First-principles data

At the GFN1-xTB (tight binding) level, Y(Zr) (site 1 of 3) in trigonal Zr3SSe5 [#156] (sublattice concentration 1/12) (remark: doubtful: it relaxed to a cell whose proportions differ from the given one's by over 8%) shows a theoretical gap between filled and empty levels of 0.000 eV. According to r2SCAN+SOC, neutral Li(i) in trigonal Rb3KNa2Bi2 [#156] (simulation box of 32 atoms) has a theoretical gap between filled and empty levels of 0.000 eV. At the HISS level, Zr(Sc) in monoclinic ScBr2I [#12] (sublattice concentration 1/8) shows a theoretical gap between filled and empty levels of 2.040 eV, a net spin moment of the cell of 1 μB and a largest spin moment on one atom of 0.644 μB. At the PBE0 level, Mg substituting for Li in Li2CuO2 [C2/m] (1 in 12) shows a theoretical gap between filled and empty levels of 0.000 eV, a net spin moment of the cell of 5 μB and a largest spin moment on one atom of 0.653 μB. According to LDA, CuInTe2 [I-42d] has a theoretical gap between filled and empty levels of 0.118 eV. At the optB88-vdW level, Li(Ge) in diamond-cubic germanium [#227] (sublattice concentration 1/32) shows a theoretical gap between filled and empty levels of 0.000 eV. According to HSE06, a neutral Bi interstitial in MgInBi [F-43m] (24-atom cell) has a theoretical gap between filled and empty levels of 0.000 eV. According to WC, triclinic MnAuO3 [#2] (remark: not the ground state) has a theoretical gap between filled and empty levels of 0.030 eV. At the LDA level, Sb(Se) (site 1 of 5) in triclinic HfSSe [#1] (sublattice concentration 1/10) shows a theoretical gap between filled and empty levels of 0.000 eV. At the GW (G₀W₀@r2SCAN) level, neutral V(As) in monoclinic Cs2AsTe3 [#14] (simulation box of 24 atoms) shows a theoretical gap between filled and empty levels of 1.095 eV. According to B1WC, Ru(Hf) in tetragonal strontium hafnate (sublattice concentration 1/6) has a theoretical gap between filled and empty levels of 0.000 eV, a net spin moment of the cell of 2 μB and a largest spin moment on one atom of 1.481 μB. According to HSE06, Cu(Sn) in orthorhombic tin monoxide (SnO) [#29] (sublattice concentration 1/16) has a theoretical gap between filled and empty levels of 1.547 eV, a net spin moment of the cell of 1 μB and a largest spin moment on one atom of 0.710 μB. According to HSE06, a neutral Ga vacancy (site 2 of 3) in In3Ga3P2As4 [P3m1] (48-atom cell) has a theoretical gap between filled and empty levels of 0.000 eV. According to DD-r2SCANH, a neutral Sr vacancy (5-fold site) in SrSnO3 [C2221] (40-atom cell) has a theoretical gap between filled and empty levels of 3.606 eV, a net spin moment of the cell of 2 μB and a largest spin moment on one atom of 0.595 μB. According to HISS, Fe(Mo) in alpha-molybdenum trioxide [#62] (25% Fe doping) has a theoretical gap between filled and empty levels of 1.371 eV, a net spin moment of the cell of 2 μB and a largest spin moment on one atom of 1.941 μB. At the r2SCAN+D3(BJ) level, neutral V(Bi) (site 1 of 2) in trigonal Bi2SbSe3 [#164] (simulation box of 36 atoms) shows a theoretical gap between filled and empty levels of 0.000 eV.